DFT results

| compound | symmetry | case | functional | remark | result | lab value |
|---|---|---|---|---|---|---|
| RbZn4(BO3)3 | P2/c, no. 13 | H interstitial | derived from HSE06, and from the study of a defect (r2SCAN, against HSE06's band edges) | - | H⁺ formation energy at the hydrogen donor level 1.78 eV | - |
| LiRu3Al4 | Im-3m, no. 229 | - | r²SCAN | - | total magnetic moment per atom 0.00 μ_B/atom | - |
| V3MoO6 | R3, no. 146 | start: r²SCAN+U | G₀W₀@r2SCAN+U | - | bandgap from one-shot GW on top of r2SCAN+U 1.17 eV; G0W0/r2SCAN+U lowest spin-allowed direct bandgap 1.21 eV; CBM exchange splitting (G0W0, r²SCAN+U starting point) 0.00 eV; energy separation between the spin-up and spin-down VBMs in one-shot GW starting from r2SCAN+U 0.00 eV | - |
| ilmenite-type ZnGeO3 | R-3 | (0001) surface | r2SCAN+rVV10 | - | electron affinity at the semilocal level 3.51 eV; E_vac − E_VBM (semilocal DFT) 6.73 eV | - |
| Zr2TcIn | P4/mmm, no. 123 | - | r2SCAN+rVV10 | - | cell volume per atom 19.7 A^3/atom | - |
| luzonite-type In0.25Ga0.75As | - | - | HSE06 | - | computed E_gap 1.00 eV | In0.25Ga0.75As (alloy, F-43m): band gap = 1.18 eV (film, strained on GaAs, optical measurement) |
| Zr8N7 | C2/m, no. 12 | - | r²SCAN | - | E_surf for the lowest-energy termination of the most easily formed face in the N-rich limit 1.53 J/m²; work function Φ for the most stable facet and termination at the N-rich limit 2.70 eV | - |
| HfZr2C3 | P-3m1, no. 164 | - | r2SCAN+rVV10 | - | total magnetic moment per atom 0.00 μ_B/atom | - |
| gallium(III) telluride (Ga2Te3) | Imm2, no. 44 | - | r²SCAN | - | computed E_gap 0.51 eV | Ga2Te3 (F-43m): band gap = 1.3 eV |
| K9Y3Si12O32F2(011) | P-1, no. 2 | - | r²SCAN | with the NH3 split | adsorption energy for NH3 bound to a cationic metal or metalloid centre -2.84 eV | - |
| clinopyroxene SrCoGe2O6 | - | neutral O monovacancy | r2SCAN+U | - | ΔM_tot per vacancy 0.00 μB | - |
| CaPdBi | Pnma, no. 62 | - | r2SCAN+rVV10 | - | total magnetic moment per atom 0.00 μ_B/atom | - |
| DyRhGa5 | P4/mmm, no. 123 | - | r²SCAN | - | ρ_calc 8.17 g/cm^3; energy relative to the most stable decomposition products 11 meV/atom; density of states at the Fermi energy 0.25 per eV per atom | - |
| InIrO4 | P21/c, no. 14 | - | r²SCAN | - | maximum magnetic moment on an individual atom 0.58 μB; net magnetization 0.00 T; spin polarization ratio at the Fermi energy (absolute value) 0.00 %; energy by which FM order is favored over the best competing order -66 meV per magnetic atom | - |
| ordered Mg0.5Zn0.5Se(112) | P-4m2, no. 115 | - | the study of adsorption in HSE06+D4 (starting from r2SCAN+rVV10's structures) | - | energy of adsorption of oxygen from D4-corrected HSE06 1.42 eV; energy of adsorption of sulfur from D4-corrected HSE06 0.41 eV; E_ads(O) − E_ads(S) (HSE06+D4) 1.015 eV | - |
| Sc8FeCu2 | C2/m, no. 12 | - | r²SCAN | - | total magnetic moment per atom 0.00 μ_B/atom | - |
| AgSbTeO6 | Imma, no. 74 | - | r²SCAN | - | cell volume per atom 14.7 A^3/atom | - |
| HoFeC2 | Amm2, no. 38 | - | r²SCAN | 4f moments left out | total magnetic moment per atom 0.00 μ_B/atom | - |
| Ag2ZnSiTe4 | I-4, no. 82 | - | an optimally tuned hybrid with spin-orbit coupling | - | computed E_gap 1.60 eV | - |
| ThPdGa5 | P4/mmm | (100) surface | r²SCAN | - | surface energy σ 1.00 J/m² | - |
| Sc2Pt(001) | Pnma, no. 62 | - | r²SCAN | - | WF 3.07 eV | - |
| AgCuSe2(001) | P42/ncm, no. 138 | - | r²SCAN | - | surface energy σ 0.30 J/m² | - |
| Sr5LaO6 | C2/m, no. 12 | - | r²SCAN | - | total magnetic moment per atom 0.00 μ_B/atom | - |
| Ti3VC4 | Cmmm, no. 65 | dilute O solute | r²SCAN | - | heat of solution of oxygen on the carbon sublattice -4.23 eV; heat of solution of oxygen on the carbon sublattice at the solubility limit 0.12 eV; volume change per O atom substituting for C 0.9 Å3 | - |
| Sr3AlO4F | I4/mcm, no. 140 | site: Sr2 | PBEsol, at the ground state's structure | - | estimated E_C − E_5d(Ce³⁺) 0.76 eV | - |
| ordered Mg0.8Zn0.2Se | Cmc21, no. 36 | - | r2SCAN+rVV10 | - | heat of formation -1.32 eV atom⁻¹ | - |
| AgTaS3 | Cmcm | - | r²SCAN | - | ρ_calc 6.86 g/cm^3; energy relative to the most stable decomposition products 11 meV/atom; energy of cohesion 4.74 eV atom⁻¹; density of states at the Fermi energy 0.01 per eV per atom | AgTaS3 (phase not stated): density = 6.82 g/cm³ (orthorhombic, layered) |
| Ba3(BO3)As | P63/mmc, no. 194 | - | HSE06 | - | computed E_g (direct) 2.47 eV | - |
| Sr3In2P4(031) | Pnnm, no. 58 | - | r²SCAN | - | surface energy σ 0.70 J/m² | - |
| Sc2Hf3N4 | P-3m1, no. 164 | - | r²SCAN | - | γ (most stable face and termination) 1.59 J/m²; work function ϕ of the energetically favoured termination of the easiest-to-form crystal face 2.90 eV | - |
| nickel orthoborate (Ni3(BO3)2) | Pnnm, no. 58 | - | r2SCAN+U | - | total magnetic moment per atom 0.00 μ_B/atom | - |
| Ba3Hg8Sn3(123) | Immm, no. 71 | - | r²SCAN | on (123), N next to Ba, H to Ba and Sn | DFT-r2SCAN reaction barrier for NH3 dissociation starting from the free molecule and clean surface 0.95 eV; activation barrier E_a for NH3(ads) dissociation calculated with the r2SCAN functional 1.68 eV; r²SCAN transition state energy for dissociative chemisorption of NH3 0.948 eV | - |